Simulation summary

compound  system  method  remark  energy of the crystal that it was cut from relative to the bulk wurtzite (P63mc) phase [meV per cation]
a free-standing (110) film of 5 cation layers cut from rock salt (Fm-3m) GaN  bare  LDA on r²SCAN+rVV10 geometries  not checked against measurements  872.5